Simulation summary

Calculations on LiFeBr2I2 (C2) (ε_biax = +1.5% in the (001) plane) with vdW-DF2 yield a calculated VBM–CBM gap of 0.80 eV.
Calculations on the Ta-Nb-Au compound TaNbAu8 (P4/m) with MACE-MPA-0 (machine-learned potential) yield an atomic volume of 17.6 Å³ per atom.
With PET-OMat-S (machine-learned potential), we obtain for Cs2CrClBr5 (I4mm) an atomic volume of 35.9 Å³ per atom.
With HSE06, we obtain for Cd2Hg4S3Se3 (P3m1) a calculated VBM–CBM gap of 0.37 eV.
Calculations on CaNb2Se6 (calcium niobium selenide) (C2/m) with MS-B86bl yield an electron effective mass m* of 1.17 m_e.
Calculations on cubic potassium niobium oxide with r2SCAN yield a unit-cell parameter a of 3.997 Å, a mass per unit volume of 4.682 g cm⁻³ and an avg. NN distance r_NN of 2.164 Å. When it is measured, a = 4.018 Å (cubic perovskite) and the density is 4.634 g/cm³ (cubic perovskite, calculated from crystal structure).
Calculations on CoTeI (P21/m) with rev-vdW-DF2 yield an atomic volume of 25.3 Å³ per atom.
With HSE06, we obtain for the Ba-Ga compound Ba5Ga6 (P-6m2) a DOS near E_F (about ±0.4 eV) of 0.499 states/eV per atom, a G_VRH of 19.72 GPa, a polycrystalline Young's modulus (Hill) of 48.22 GPa, an elastic stiffness c11 of 56.87 GPa, an elastic stiffness c12 of 9.12 GPa and an elastic stiffness c13 of 18.24 GPa.
Calculations on SnI3 (R-3) with LDA yield a calculated VBM–CBM gap of 1.63 eV.
With PET-OMAD-S (machine-learned potential), we obtain for Ge6S3Se2Te (Cm) (ε_biax = -1.2% in the (001) plane) an atomic volume of 21.5 Å³ per atom.
With r²SCAN+rVV10, we obtain for Ge3SiC4 (P-6m2) an atomic volume of 15.1 Å³ per atom.
Calculations on K3Ag2AuAs2 (potassium silver gold arsenide) (C2/m) (ε_biax = -1.2% in the (001) plane) with PBEsol yield an orientationally averaged effective hole mass (harmonic average) of 0.348 m_e, a strain energy of 1.240 meV per atom and a half-trace of the in-plane stress tensor (compression negative) of -0.613 GPa.
Calculations on C3HClTe3 (P21/c) with rVV10 yield an orientationally averaged effective hole mass (harmonic average) of 1.155 m_e, a G_VRH of 6.19 GPa, a polycrystalline Young's modulus (Hill) of 16.49 GPa and a polycrystalline Poisson's ratio ν (Hill average) of 0.332.
Calculations on WMn2InB4 (tungsten manganese indium boride) (Pmmm) with PET-OMat-S (machine-learned potential) yield a G_VRH of 67.36 GPa, a polycrystalline Young's modulus (Hill) of 178.7 GPa, a polycrystalline Poisson's ratio ν (Hill average) of 0.327, a polycrystalline longitudinal sound velocity of 5.303 km s⁻¹, a speed of sound (shear waves, polycrystal) of 2.690 km s⁻¹ and a Debye characteristic temperature from elastic data of 415.6 K.
Calculations on TaCr3S8 (tantalum chromium sulfide) (R-3m) (↑↑↓ spin order) with LDA yield a total magnetic moment per atom of 0.16 μB/atom.
With WC, we obtain for LaSiNbO6 (P-31c) (remark: doubtful) an orientationally averaged effective hole mass (harmonic average) of 1.180 m_e.